compound  case  theory  remark  result
H-decorated N dangling bond at an Si–N–Si site close to the Si3N4-on-Si(001) interface  z = 3.1 Å into amorphous Si3N4, with z = 0 at interface 1  r²SCAN  one site in one model; a lower structure may be missing; not checked against measurements  passivation reaction energy (negative if exothermic) exchanging atoms with H2 molecules (Fermi level at mid-gap of Si) -1.37 eV
a Si vacancy with added H near the interface of HfO2/SiO2 on Si0.75Ge0.25(001) strained to Si  3.1 Å into the Si0.75Ge0.25 from interface 1, the upper (001) face of Si0.75Ge0.25 against SiO2  HSE  one site in one model; the defect moves or rebonds away from this site; not checked against measurements  passivation reaction energy (negative if exothermic) exchanging atoms with H2 molecules (Fermi level at mid-gap of Si0.75Ge0.25) -0.81 eV